When Al3GaPN3 in P6_3mc is calculated with PBE, the volume per atom is 13.1 Å3/atom. We ran PBEsol on a (010)-cut slab of TiSi2 (thickness of about 10 Å, with substitution of the outermost Si by Al) and found that its E_vac − EF is 4.48 eV. We ran r2SCAN on CsRbNi2Cl6 in P-6m2 and found that its theoretical largest energy gap near the Fermi level is 2.308 eV and its theoretical energy of the lowest unoccupied state relative to the highest occupied state is 2.308 eV. We ran PBE on VNbSe5 in P2/m and found that its DOS near EF (about ±0.4 eV) is 0.532 states/eV per atom. When ZrZn2Ga in P4/mmm is calculated with LDA, the DOS near EF (about ±0.4 eV) is 0.326 states/eV per atom. We ran rev-vdW-DF2 on a neutral Cu interstitial in TaMoSe3Te in P3m1 (24-atom cell) and found that its DOS near EF (about ±0.4 eV) is 0.433 states/eV per atom. We ran PBEsol on the (001) surface of MnFeGaAs in P21 (14.0 Å film) and found that its DOS near EF (about ±0.2 eV) is 0.790 states/eV per atom, its spin polarization P close to the Fermi level is -30.85 % and its maximum atom-resolved spin moment is 2.632 μB. When the (100) surface plane of WRuO4 in Cmmm (13.6-Å-thick slab) is calculated with PBE, the surface energy γ is 1.17 J/m². When the (100) surface plane of KAuCl4 in I4/mcm (3.5-Å-thick slab) is calculated with LDA, the CBM depth below vacuum is 5.24 eV. We ran PBE on In4AlP2As3 in R3m and found that its a-axis length is 4.241 Å and its cell parameter along the c axis is 52.12 Å. When the (100) surface plane of PtPdSi2 in Pmn2_1 (3.6-Å-thick slab) is calculated with PBEsol, the surface energy γ is 1.44 J/m². We ran LDA on the neutral S vacancy (V_S) (next to 1 Mg and 3 Sc) in Sc4MgZnS8 in F-43m (28-atom simulation cell, with respect to the elemental phases) (remark: doubtful: it includes the strain energy of another functional's geometry) and found that its formation energy E_f is 4.27 eV. We ran PBE+D3(BJ) on a neutral Se-on-S antisite (Se_S) (site 1 of 2) in In4TeSe2S in P3m1 (48-atom simulation cell) and found that its average outward relaxation of the first-neighbor shell around the defect is 0.056 Å and its largest atomic shift in the host crystal is 0.058 Å. When the (001) surface plane of tetragonal PbWO4 (11.9-Å-thick slab) is calculated with PBEsol, the CBM depth below vacuum is 4.17 eV. We ran PBEsol on substitutional Ca on the Mg site (Ca_Mg) (site 2 of 2) in kotoite-type Mg3B2O6 (site fraction 1/12) and found that its theoretical largest energy gap near the Fermi level is 5.067 eV and its theoretical energy of the lowest unoccupied state relative to the highest occupied state is 5.067 eV. We ran PBE+D3 on AgInSn in Amm2 (remark: doubtful) and found that its DOS near EF (about ±0.2 eV) is 0.356 states/eV per atom. We ran r2SCAN on the (111) surface plane of L12 TiCo3 (6.1-Å-thick slab) (remark: doubtful) and found that its E_vac − EF is 4.99 eV. When the (111) surface plane of Cs2SnI6 in Fm-3m (20.0-Å-thick slab) is calculated with PBEsol, the ionisation energy is 5.60 eV. Measurements on Cs2SnI6 (Fm-3m) find an ionisation energy of 5.92 eV (approximate value, X-ray photoelectron spectroscopy). When MnNiAs in F-43m is calculated with PBEsol (remark: doubtful: it includes the strain energy of another functional's geometry), the ΔHf is -0.20 eV/atom. We ran HSE06@PBE on a (11-20)-cut slab of ordered In0.5Ga0.5N (approximately 8 Å thick, indexed in the ordered unit cell, with Y on the outermost In sites) and found that its theoretical VBM–CBM gap is 2.30 eV. We ran PBEsol on the (11-20) surface plane of ZrTiVN3 in P3m1 (7.6-Å-thick slab) and found that its surface energy γ is 2.62 J/m². When the (100) surface plane of MgInAl2Si2 in Pmn2_1 (4.0-Å-thick slab) is calculated with PET-MAD-S 1.6 (machine-learned potential), the surface energy γ is 0.68 J/m². When the (100) surface plane of ordered AlSe0.5S0.5 in Pmn2_1 (5.6-Å-thick slab) is calculated with LDA, the ionisation energy is 5.19 eV. When the neutral N vacancy (V_N) (site 7 of 8) in ScB7N8 in Cm (48-atom simulation cell, with respect to the elemental phases) is calculated with rev-vdW-DF2, the formation energy E_f is 8.00 eV.